According to PBEsol, MgZnO2 (P3m1) (-1.5% biaxial strain in the (0001) plane) (remark: without LO-TO splitting) has a top zone-centre optical mode of 549 cm⁻¹. At the HSE06@PBE level, a sheet of As4P3Br3 (+2.4% uniaxial strain along a shortest lattice vector, other dimensions held) shows a computed electronic band gap of 1.35 eV.